formula, space group, case, functional, remark, result
SnMoO4F2, Pmmm, at 6 GPa, WC, -, N(E) within ~0.2 eV of EF 0.234 states/eV per atom
ε-Ag3Sn, -, -, LDA, -, N(E) within ~0.2 eV of EF 0.265 states/eV per atom
L12 ScPt3, -, -, PBE, -, N(E) within ~0.2 eV of EF 0.662 states/eV per atom; mean Fermi velocity ⟨vF⟩ 3.989 10⁵ m/s
A15 niobium-tin, -, -, rSCAN, -, N(E) within ~0.2 eV of EF 1.350 states/eV per atom
Ti2CN, Pmm2, "+2.4% biaxial strain in the (100) plane, other dimensions held", r2SCAN, -, N(E) within ~0.2 eV of EF 0.651 states/eV per atom; mean Fermi velocity ⟨vF⟩ 2.367 10⁵ m/s; ΔE vs. the undeformed cell 20.21 meV per atom; avg. in-plane stress (+ = tension) 12.63 GPa
hcp zinc, P63/mmc, at 6 GPa, PBE+D3(BJ), -, N(E) within ~0.2 eV of EF 0.172 states/eV per atom; mean Fermi velocity ⟨vF⟩ 14.74 10⁵ m/s
PdCdSb3, I4mm, -, r2SCAN, doubtful, N(E) within ~0.2 eV of EF 0.447 states/eV per atom
AgInGa2C2, P-3m1, at 3 GPa, r2SCAN, -, N(E) within ~0.2 eV of EF 0.221 states/eV per atom
MoGeSi, P4/mmm, -, MS2, -, N(E) within ~0.2 eV of EF 0.110 states/eV per atom
Zr2TiN3, I4/mmm, -, PBE, -, N(E) within ~0.2 eV of EF 0.382 states/eV per atom
MgCuPBr, Pmm2, -, PBE, -, N(E) within ~0.2 eV of EF 0.295 states/eV per atom; mean Fermi velocity ⟨vF⟩ 4.064 10⁵ m/s
TaTiN2, Imm2, +2% biaxial strain in the (010) plane, PBE, -, N(E) within ~0.2 eV of EF 0.715 states/eV per atom; mean Fermi velocity ⟨vF⟩ 2.335 10⁵ m/s; ΔE vs. the undeformed cell 16.36 meV per atom; avg. in-plane stress (+ = tension) 12.75 GPa
K2NiF4-type Ba2RuO4, I4/mmm, -2% uniaxial strain along [100], PBE, -, N(E) within ~0.2 eV of EF 0.529 states/eV per atom; ΔE vs. the undeformed cell 1.679 meV per atom; uniaxial stress σ (positive in tension) -2.116 GPa
VPtTe4, P2/m, +6.75% shear strain between [100] and [010], PBE+D3(BJ), -, N(E) within ~0.2 eV of EF 0.594 states/eV per atom; spin polarization near the Fermi level 46.68 %; maximum atom-resolved spin moment 1.607 μB; ΔE vs. the undeformed cell 10.58 meV per atom; shearing stress (τ) 2.009 GPa
CuPt-ordered Ga2AsSb, -, "-3% uniaxial strain along [1-100], other dimensions held", LDA, -, N(E) within ~0.2 eV of EF 0.021 states/eV per atom; ΔE vs. the undeformed cell 8.559 meV per atom; uniaxial stress σ (positive in tension) -3.741 GPa
CuAl7, Cmmm, -, PBE, "doubtful: the k-mesh, or the interpolation on it, may be too coarse", N(E) within ~0.2 eV of EF 0.363 states/eV per atom
MnCr2Se4, C2/m, -, PBEsol, doubtful, N(E) within ~0.2 eV of EF 0.268 states/eV per atom; spin polarization near the Fermi level 33.36 %
ZrMo2TiSi4, Pmm2, -, LDA, -, N(E) within ~0.2 eV of EF 0.514 states/eV per atom
WO2Cl, P4/mmm, -, PW91, -, N(E) within ~0.2 eV of EF 0.399 states/eV per atom; mean Fermi velocity ⟨vF⟩ 5.706 10⁵ m/s
HfSiCSn, P3m1, -, rSCAN, -, N(E) within ~0.2 eV of EF 0.525 states/eV per atom; mean Fermi velocity ⟨vF⟩ 3.023 10⁵ m/s
TiV2, Fd-3m, -0.75% uniaxial strain along [111], MS2, -, N(E) within ~0.2 eV of EF 2.700 states/eV per atom
Fe2PtPd, P4/mmm, -, WC, -, N(E) within ~0.2 eV of EF 0.670 states/eV per atom; mean Fermi velocity ⟨vF⟩ 4.526 10⁵ m/s; spin polarization near the Fermi level -51.00 %; maximum atom-resolved spin moment 2.887 μB
WS3, Imma, -1% biaxial strain in the (010) plane, optB88-vdW, -, N(E) within ~0.2 eV of EF 0.521 states/eV per atom
AuBe5-type HfNi5, -, +4.5% shear strain between [110] and [001], PBE, "doubtful: the k-mesh, or the interpolation on it, may be too coarse", N(E) within ~0.2 eV of EF 1.081 states/eV per atom
Ag2PtSn, F-43m, -, optB88-vdW, -, N(E) within ~0.2 eV of EF 0.353 states/eV per atom; mean Fermi velocity ⟨vF⟩ 9.334 10⁵ m/s
zinc-blende vanadium nitride, F-43m, -, PW91, not the ground state, N(E) within ~0.2 eV of EF 1.132 states/eV per atom; mean Fermi velocity ⟨vF⟩ 2.318 10⁵ m/s; spin polarization near the Fermi level 64.13 %; maximum atom-resolved spin moment 1.031 μB; E − E(WC-type) 325.3 meV per atom
YAgGe, P-62m, -3% uniaxial strain along [11-20], PBE, "doubtful: the k-mesh, or the interpolation on it, may be too coarse", N(E) within ~0.2 eV of EF 0.141 states/eV per atom
MoSiC2, P3m1, "+3% biaxial strain in the (10-10) plane, other dimensions held", PBEsol, "doubtful: the average over energy may be far from the value at the Fermi level itself, and can even change the other way", N(E) within ~0.2 eV of EF 0.315 states/eV per atom
CaF2-type nickel disilicide, -, -4.5% uniaxial strain along [001], RPBE, -, N(E) within ~0.2 eV of EF 0.298 states/eV per atom; mean Fermi velocity ⟨vF⟩ 6.647 10⁵ m/s; ΔE vs. the undeformed cell 5.428 meV per atom; uniaxial stress σ (positive in tension) -3.332 GPa
WReS2Se2, P3m1, -, TPSS, -, N(E) within ~0.2 eV of EF 0.485 states/eV per atom
Mn2PtPd5, P4/mmm, -, LDA, -, N(E) within ~0.2 eV of EF 1.109 states/eV per atom; spin polarization near the Fermi level 11.93 %; maximum atom-resolved spin moment 3.700 μB
Ir3Ru2PtSi3, Amm2, -, PBEsol, -, N(E) within ~0.2 eV of EF 0.772 states/eV per atom